DFT results

We ran vdW-DF2 on Al8GaInN4P6 (Cm, #8) and found that its energy of mixing from InAl4N2P3 and GaAl4N2P3 in the R3m structure is -2.815 meV/atom.